Computed values

At the DFT-r2SCAN level, HfTi₂GeO₈ (Imm2) shows a density of 6.150 g/cm³, a mean distance to the nearest neighbour of 1.926 Å, a lattice constant a of 6.487 Å, a lattice constant b of 6.562 Å, a lattice constant c of 6.024 Å and a mean distance from the Ti site to its 6 nearest neighbours of 1.971 Å.
At the DFT-HSE06 level, LuGaO₃ (Imma) shows a density of 8.888 g/cm³, a mean distance to the nearest neighbour of 2.011 Å, a lattice constant a of 5.326 Å, a lattice constant b of 7.762 Å, a lattice constant c of 5.290 Å and a mean distance from the Ga site to its 6 nearest neighbours of 1.979 Å. In experiments on LuGaO3 (phase not stated), the density is 8.8 g/cm³.
According to DFT-HSE06, BaCaSe₂O₆ (R3̄) has a density of 4.229 g/cm³, a mean distance to the nearest neighbour of 1.875 Å, a lattice constant a of 5.713 Å, a lattice constant c of 17.97 Å and a mean distance from the Ca site to its 6 nearest neighbours of 2.375 Å.
At the DFT-PBEsol level, KInS₃ (Cmc2₁) shows a density of 3.334 g/cm³, a mean distance to the nearest neighbour of 2.465 Å, a lattice constant a of 6.904 Å, a lattice constant b of 10.31 Å, a lattice constant c of 7.002 Å and a mean distance from the In site to its 2 nearest neighbours of 2.864 Å.
At the DFT-r2SCAN level, Ga3Al2P2Bi3 (R3m) shows a density of 5.846 g/cm³, a mean distance to the nearest neighbour of 2.518 Å, a lattice constant a of 4.236 Å, a lattice constant c of 52.20 Å and a mean distance from the Bi site to its 4 nearest neighbours of 2.680 Å.
According to DFT-r2SCAN, ordered In₀.₇₅Ga₀.₂₅P (P3m1) has a density of 4.581 g/cm³, a mean distance to the nearest neighbour of 2.481 Å, a lattice constant a of 4.087 Å, a lattice constant c of 13.49 Å and a mean distance from the P site to its 4 nearest neighbours of 2.512 Å.
At the DFT-r2SCAN level, MgHfNi₂ (Fm3̄m) shows a density of 9.078 g/cm³, a mean distance to the nearest neighbour of 2.669 Å, a lattice constant a of 6.165 Å and a mean distance from the Ni site to its 8 nearest neighbours of 2.669 Å.
According to DFT-r2SCAN, WCo₂Ni (P4/mmm) has a density of 13.15 g/cm³, a mean distance to the nearest neighbour of 2.507 Å, a lattice constant a of 3.622 Å, a lattice constant c of 3.469 Å and a mean distance from the W site to its 12 nearest neighbours of 2.525 Å.
According to DFT-r2SCAN, Ti₂Si (I4/mcm) has a density of 4.444 g/cm³, a mean distance to the nearest neighbour of 2.573 Å, a lattice constant a of 6.134 Å, a lattice constant c of 4.919 Å and a mean distance from the Ti site to its 15 nearest neighbours of 2.978 Å.
At the DFT-HSE06 level, ReO3-type CaHfF₆ shows a density of 3.554 g/cm³, a mean distance to the nearest neighbour of 2.036 Å, a lattice constant a of 8.534 Å and a mean distance from the Hf site to its 6 nearest neighbours of 2.004 Å. Measurements on CaHfF6 (Fm-3m) find a = 8.462 Å (ordered ReO3 type, cubic, 298 K).
According to DFT-r2SCAN, KAsS₂ (P3̄m1) has a density of 3.193 g/cm³, a mean distance to the nearest neighbour of 2.752 Å, a lattice constant a of 3.812 Å, a lattice constant c of 7.362 Å and a mean distance from the As site to its 6 nearest neighbours of 2.616 Å.
According to DFT-r2SCAN, La2FeSn (R3m) (remark: not the ground state) has a density of 6.923 g/cm³, a mean distance to the nearest neighbour of 2.989 Å, a lattice constant a of 4.735 Å, a lattice constant c of 16.76 Å and a mean distance from the Fe site to its 3 nearest neighbours of 2.735 Å.
According to DFT-HSE06, ordered Mo₀.₅W₀.₅O₃ (Pma2) has a density of 5.583 g/cm³, a mean distance to the nearest neighbour of 1.766 Å, a lattice constant a of 7.355 Å, a lattice constant b of 7.710 Å, a lattice constant c of 3.942 Å and a mean distance from W to its 6 nearest neighbours of 1.937 Å.
At the DFT-PBEsol level, HfRhPtSi (I4̄m2) shows a density of 13.84 g/cm³, a mean distance to the nearest neighbour of 2.771 Å, a lattice constant a of 3.943 Å, a lattice constant c of 7.791 Å and a mean distance from the Si site to its 12 nearest neighbours of 2.777 Å.
According to DFT-r2SCAN, Ca₆AlPbO₂ (Fm3̄m) has a density of 3.738 g/cm³, a mean distance to the nearest neighbour of 2.614 Å, a lattice constant a of 9.656 Å, a mean distance from Al to its 12 nearest neighbours of 3.414 Å and a mean distance from Pb to its 12 nearest neighbours of 3.414 Å.
According to DFT-PBEsol, SnSiC (P3̄m1) has a density of 4.977 g/cm³, a mean distance to the nearest neighbour of 2.023 Å, a lattice constant a of 3.632 Å, a lattice constant c of 9.276 Å and a mean distance from the Sn site to its 3 nearest neighbours of 2.255 Å.
According to DFT-r2SCAN, K2PBr5 (I4mm) has a density of 3.126 g/cm³, a mean distance to the nearest neighbour of 2.740 Å, a lattice constant a of 7.730 Å, a lattice constant c of 9.045 Å and a mean distance from the Br site to its first shell of neighbours of 2.520 Å.
At the DFT-HSE06 level, ZnCd4S2Te3 (R3m) shows a density of 5.338 g/cm³, a mean distance to the nearest neighbour of 2.604 Å, a lattice constant a of 4.385 Å, a lattice constant c of 53.91 Å and a mean distance from the Zn site to its 4 nearest neighbours of 2.596 Å.
According to DFT-HSE06, CsKNaLuF₆ (I4̄) has a density of 4.549 g/cm³, a mean distance to the nearest neighbour of 2.322 Å, a lattice constant a of 6.271 Å, a lattice constant c of 8.985 Å, a mean distance from K to its 8 nearest neighbours of 2.987 Å and a mean distance from Cs to its 8 nearest neighbours of 3.095 Å.
According to DFT-HSE06, InAl₄BiSb₄ (Cm) has a density of 4.936 g/cm³, a mean distance to the nearest neighbour of 2.691 Å, a lattice constant a of 14.72 Å, a lattice constant b of 4.437 Å, a lattice constant c of 10.87 Å and a β of the conventional cell of 119.4 °.
According to DFT-r2SCAN, MgCuAl (I4mm) has a density of 4.063 g/cm³, a mean distance to the nearest neighbour of 2.594 Å, a lattice constant a of 2.979 Å, a lattice constant c of 10.58 Å and a mean distance from the Cu site to its 12 nearest neighbours of 2.747 Å.
At the DFT-r2SCAN level, Y₃SbS₂ (Immm) shows a density of 5.203 g/cm³, a mean distance to the nearest neighbour of 2.812 Å, a lattice constant a of 4.069 Å, a lattice constant b of 5.824 Å, a lattice constant c of 12.19 Å and a mean distance from the S site to its 6 nearest neighbours of 2.850 Å.
At the DFT-PBEsol level, YScSi (I4/mmm) shows a density of 4.058 g/cm³, a mean distance to the nearest neighbour of 2.897 Å, a lattice constant a of 4.167 Å, a lattice constant c of 15.26 Å and a mean distance from the Y site to its 5 nearest neighbours of 3.026 Å.
At the DFT-r2SCAN level, TiWCAs (P6₃mc) shows a density of 10.01 g/cm³, a mean distance to the nearest neighbour of 2.268 Å, a lattice constant a of 3.234 Å, a lattice constant c of 11.67 Å and a mean distance from the W site to its 3 nearest neighbours of 2.160 Å.